Computed values

Si(110) covered with hydrogen except at the reacting site, band of the bend of SiH bonded to three Si (4 modes per cell) at the reacting site after the step Cl* + H* → HCl(g) (at two bonded surface atoms (Ge-Cl and Ge-H)), cell area 1.3 nm² by r2SCAN+rVV10 (remark: the product may have lower forms) => harmonic vibrational frequency of the band's lowest mode 618 cm⁻¹, maximum harmonic wavenumber among the band's modes 635 cm⁻¹
Q³ α-cristobalite SiO2(101) surface (4.9 SiOH nm⁻²), band of the bend of CH bonded to two C and Hf (mixed with the rock of CH3 bonded to N; the 3rd highest in wavenumber of 6 such; 2 modes per cell) at the reacting site after the step O-H* + HfCp(NMe2)3 → O-Hf(C5H5)(NMe2)2* + HNMe2, cell area 1.6 nm² by r2SCAN+rVV10 (remark: such values missed their lab check in r2SCAN+rVV10; the product may have lower forms) => harmonic vibrational frequency of the band's lowest mode 1084 cm⁻¹, maximum harmonic wavenumber among the band's modes 1098 cm⁻¹